{"formula": "Mg10Mn2V3O15", "sg": "No. 8", "xc": "r2SCAN+U", "site magnetic moment (max.) [μ_B]": 4.20, "magnetic polarization J [T]": 0.00, "energy advantage of parallel spin alignment over the best alternative arrangement [meV per magnetic atom]": -118}